Calculated properties

| Crystal | Symmetry | System | Theory | Result |
|---|---|---|---|---|
| CdHg₃MgSe₅ | Imm2, #44 | - | r2SCAN+D4 | threshold energy for strong absorption (10 per micrometer) 2.001 eV; reflectance at 589 nm 27.50 %; n at 589 nm 3.092; absorption index k at 589 nm 0.560; n at 193 nm 1.974; absorption index k at 193 nm 1.495 |
| Zr₂MnS₄ | Fd-3m, #227 | FM | r2SCAN meta-GGA | magnetic moment per atom 0.59 Bohr magnetons per atom |
| Ni2Al3 | I4/mmm | - | DFT (PBEsol) | cell volume per atom 12.5 Å³/atom |
| NbW₂Mo₈ | C2/m, #12 | - | TM | density of states within about 0.4 eV of the Fermi energy 0.542 states/eV per atom |